{"formula": "HfNbO6Pb2", "sg": "P4/mmm", "case": "-2% uniaxial strain along [100]", "xc": "SevenNet-0 (machine-learned potential)", "energy relative to the unstrained cell [meV/atom]": 4.652, "uniaxial stress, positive in tension [GPa]": -5.370}
{"formula": "HfNb3S8", "sg": "Cmmm", "xc": "PBEsol", "formation energy [eV per atom]": -1.06}
{"formula": "In2Ga5P7", "sg": "R3m", "case": "+1.5% biaxial strain in the (0001) plane, other dimensions held", "xc": "PBE", "mean electron effective mass [electron masses]": 0.07}
{"formula": "H2RbTl", "sg": "P4/mmm", "xc": "vdW-DF-C09", "volume [Å³ per atom]": 20.1}